DFT results

aqueous [Cr(HO2)(H2O)5]²⁺, octahedral, quartet, ligand bound by 1 O, protonated at O; ligand, in any protonation state: peroxide / B3LYP-D4/C-PCM with no outer waters / r(Cr–O_lig): 1.883 Å / r_min(Cr–O_water): 2.010 Å / longest Cr–OH2 bond length: 2.064 Å